Calculated properties

ScOI, S substituting for O (site 2 of 2) in a sheet, 1 in 8 by rev-vdW-DF2 (remark: doubtful) -> ionization energy 6.06 eV
CsCl2 (I4/mmm), (110) surface, 10.0 Å film by GGA-PBEsol -> electron affinity χ 3.41 eV